Simulation summary

r²SCAN run on Al on the Si site at the (110) twin boundary in MnP-type NiSi, solute coverage of one atom per 0.68 nm² (remark: not checked against measurements) finished: impurity segregation energy at the most favourable site with respect to a substitutional lattice site in bulk NiSi (negative = exothermic) = -0.33 eV